According to PBEsol, Rh substituting for Pt (site 3 of 3) in a sheet of VPt3S2Se6 (11.1% Rh) has an electron affinity (EA) of 5.04 eV.
According to r2SCAN+rVV10, an atomically thin sheet of nickel disulfide (P21/c) (layer count 1) has an electron affinity (EA) of 4.36 eV.
At the optPBE-vdW level, the (100) surface of Al3PAs2 (C2) (11.9 Å thick film) shows an electron affinity (EA) of 4.45 eV.
According to HSEsol, the (100) surface of Li2TlMnBr6 (P-1) (20.8 Å film) (remark: doubtful: the cells may differ in a second way, such as a distortion that only some of them made, so their differences needn't come from the stated change) has an electron affinity (EA) of 6.16 eV.